Computed values

## ordered Si0.125Ge0.875 [P-43m]
GFN1-xTB (tight binding) results
bulk modulus: 69 GPa